Simulation summary

Q: What does r2SCAN give for substitutional cobalt on the aluminum site (Co$_{\mathrm{Al}}$) in wurtzite AlN (charge -1, 3 unpaired electrons)?
A: The distance of the cobalt atom from its nominal lattice position is 0.02 Å.

Q: What does r2SCAN give for Co on Ga's site in ZnInGaO4 (space group R3m) (ordered model, neutral, 2 unpaired electrons)?
A: The distance of the cobalt atom from its nominal lattice position is 0.05 Å.

Q: What does r2SCAN give for a substitutional cobalt dopant (Co$_{\mathrm{Si}}$) in c-Si (charge +1)?
A: The distance of the cobalt atom from its nominal lattice position is 0.00 Å.